DFT results

Within HSE06 ΔSCF on r²SCAN+rVV10 geometries, an O atom (in C5H8O2; bonded to C, and to Si of the surface; accepting an H bond from O) of reacted acetylacetone (enol) (turned into C6H11O2 (with CH3 from the slab, on Si)) on α-cristobalite SiO2(101) with 2.4 OSiMe3 and 2.4 OH per nm² (coverage 0.61 per nm²) (remark: its lab check passed, but had no case like this; one of several forms of this termination; other products may be lower) is found to have a core-level O 1s binding energy (from the vacuum level of the adsorbate-free surface, calibrated to one measured line) of 536.57 eV and a core-level O 1s binding-energy shift (relative to the substrate's own line) of -0.66 eV.